Simulation summary

At the r²SCAN+rVV10 level, polar orthorhombic (Pca21) HfO₂ with La on 12.5% of the cation sites and compensating vacancies on 3.12% of the O sites (in-plane lattice fixed to the polar phase's (001) plane at -2% biaxial strain, most stable orientation of this phase, one Hf₂₈La₄O₆₂ special quasirandom structure) shows an effective coordination number of La of 7.0, a mean bond length of La of 2.419 Å, an effective coordination number of Hf of 6.4, a mean bond length of Hf of 2.118 Å, an effective coordination number of O of 3.2 and a mean bond length of O of 2.131 Å.
According to r²SCAN+rVV10, monoclinic (P21/c) Hf0.5Zr0.5O2 with La on 6.25% of the cation sites and W on 3.12% of the cation sites (stress-free, one quasi-random Zr15Hf14La2WO64 cell) has an effective coordination number of La of 6.7, a mean bond length of La of 2.354 Å, an effective coordination number of Hf of 6.6, a mean bond length of Hf of 2.129 Å, an effective coordination number of Zr of 6.7 and a mean bond length of Zr of 2.144 Å.